First-principles data

Calculations on the reaction AlCl* + F* + HCl(g) → AlCl2* + HF(g) at a top Al atom (originally bonded to 6 F) on α-AlF3(01-12) at the hexacoordinated surface site (periodic surface cell, 1.92 nm² in area) with RPBE//r2SCAN+rVV10 (remark: not checked against measurements; a state may be metastable) yield a ΔE_uptake of the ligand of 1.16 eV.
Calculations on the reaction Hf(OH)* + F* + H2O(g) → Hf(OH)2* + HF(g) at a top Hf atom (originally bonded to 6 F; already out on the surface, 6.3 Å from its lattice site) on F-covered monoclinic HfO2(-111), 18.3 F atoms/nm² (rebuilt surface structure, A_cell = 1.31 nm²) with ωB97M-V//r2SCAN+rVV10 (remark: not checked against measurements; the surface has many rebuilt forms, and lower ones may exist; the surface is metastable, as it has a lower form) yield a ΔE_uptake of the ligand of 0.13 eV.
With r2SCAN+rVV10, we obtain for the reaction Ga(HCOO)2* + F* + HCOOH(g) → Ga(HCOO)3* + HF(g) at a top Ga atom (originally bonded to 5 F) on amorphous-phase GaF3 (periodic surface cell, 1.39 nm² in area) (remark: not checked against measurements; one site of one small amorphous model) a ΔE_uptake of the ligand of 0.08 eV.
With HSE06-D3(BJ)//r2SCAN+rVV10, we obtain for the reaction Zr(CH3COO)3* + F* + CH3COOH(g) → Zr(CH3COO)4* + HF(g) at a top Zr atom (originally bonded to 6 F) on beta-ZrF4 (100) (periodic surface cell, 1.54 nm² in area) (remark: not checked against measurements; a state may be metastable) a ΔE_uptake of the ligand of 0.99 eV.